First-principles data

HfSnS2Te2 [P2/m], atomically thin sheet, 1 ML | r²SCAN+D3(BJ) | mean distance to the nearest neighbour 2.661 Å | height between the outermost atoms 3.768 Å | lattice constant a 3.763 Å | lattice constant b 6.720 Å